DFT results

C24H22Cl2N4O6 (P-1)
functional: r2SCAN+rVV10
bulk modulus: 17 GPa

Fe8Al2Si (iron aluminum silicide) (C2/m)
functional: DFT-r2SCAN
states at the Fermi level per eV per atom of its element (Fe 3d): 0.62
states at the Fermi level per eV per atom of its element (Al 3p): 0.21
states at the Fermi level per eV per atom of its element (Si 3p): 0.27

LaScNi2Si4 (lanthanum scandium nickel silicide) (Amm2)
functional: DFT-r2SCAN
reflectance (450 nm): 47 %
reflectance (550 nm): 50 %
reflectance (633 nm): 51 %
reflectance (650 nm): 51 %

Zr-Ta-Mo compound ZrTa5Mo6 (Immm)
functional: DFT-r2SCAN
elastic constant (C11): 302 GPa
elastic constant (C12): 158 GPa
elastic constant (C13): 207 GPa
elastic constant (C22): 349 GPa
elastic constant (C23): 158 GPa
elastic constant (C33): 301 GPa